Simulation summary

[derived from perturbation theory for the dielectric response (r²SCAN)] LiBr3·H2O in Cm: birefringence in the layer plane = 0.513
[derived from perturbation theory for the dielectric response (r²SCAN)] CdCl4Ga2Te2 in P2/m: birefringence in the layer plane = 0.271
[derived from perturbation theory for the dielectric response (r²SCAN)] ScOAt in Pmmn: birefringence in the layer plane = 0.452
[derived from perturbation theory for the dielectric response (r²SCAN)] Au4P2S6 in C2/m: birefringence in the layer plane = 0.350